Calculated properties

crystal  system  theory  remark  thermochemical threshold at 0 K [eV]
dissociative ionization of gaseous SiCl3(OCH2CF3) to SiCl3⁺ + OCH2CF3 + 2e⁻ by electron impact  -  ωB97M-V//ωB97X-D3(BJ)  not checked against measurements  12.79
gas-phase dissociative electron attachment e⁻ + NEt3 → CH3CH2N(CH2)CH2CH3⁻ + CH3  parent molecule: triethylamine  CCSD(T)//ωB97X-D3(BJ)  not checked against measurements  3.46
gas-phase dissociative electron attachment e⁻ + AlCl(OSiMe3) → Al(OSiMe3) + Cl⁻  -  B2GP-PLYP-D3(BJ)//ωB97X-D3(BJ)  not checked against measurements  -0.52
gas-phase dissociative electron attachment e⁻ + InMe2(GeH3) → InMe2⁻ + GeH3  -  PBE0-D3(BJ)//ωB97X-D3(BJ)  not checked against measurements  1.42
gas-phase dissociative electron attachment e⁻ + Si(O)Me → SiMe⁻ + O  -  PBE0-D3(BJ)//ωB97X-D3(BJ)  not checked against measurements  5.10
gas-phase DEA channel GeCl3(OAc) + e⁻ → GeCl3 + OAc⁻  -  ωB97M-V//ωB97X-D3(BJ)  not checked against measurements  0.57
electron-impact dissociative attachment of IrClBr3 gas forming IrBr3 and Cl⁻  -  ωB97M-V//ωB97X-D3(BJ)  not checked against measurements; a ground state's spin is unsure  -1.37
gas-phase dissociative ionization e⁻ + Si(NMe2)(OMe) → Si(NMe2)⁺ + OCH3 + 2 e⁻  -  r²SCAN-D4//ωB97X-D3(BJ)  not checked against measurements  10.88